At the r2SCAN level, MgZn4In (F-43m) shows a L* value of 96, an a* value of 0.00, a CIELAB b* of 1 and a chroma in the CIE L*a*b* colour space of 1.
According to r²SCAN+rVV10, La4PdSe2S (P2/m) has a L* value of 57, an a* value of -2, a CIELAB b* of 3 and a chroma in the CIE L*a*b* colour space of 4.
At the r2SCAN level, Ca2IrAuN (P4/mmm) shows a L* value of 79, an a* value of 1, a CIELAB b* of 1 and a chroma in the CIE L*a*b* colour space of 2.
At the r2SCAN level, ZrIr4Zn2Sn (P4/mmm) shows a L* value of 76, an a* value of 2, a CIELAB b* of -1 and a chroma in the CIE L*a*b* colour space of 2.
According to r2SCAN, YbAu3Ga7 (R-3c) has a L* value of 86, an a* value of 0.00, a CIELAB b* of 1 and a chroma in the CIE L*a*b* colour space of 1.
According to r2SCAN, Mg2Ir2Si (P4/mbm) has a L* value of 77, an a* value of -4, a CIELAB b* of 4 and a chroma in the CIE L*a*b* colour space of 5.
At the r2SCAN level, Sr2Pt4Zn3Ge (P-4m2) shows a L* value of 81, an a* value of -2, a CIELAB b* of 7 and a chroma in the CIE L*a*b* colour space of 8.
According to r2SCAN, Hf2FeRh (P4/mmm) has a L* value of 77, an a* value of 1, a CIELAB b* of 4 and a chroma in the CIE L*a*b* colour space of 5.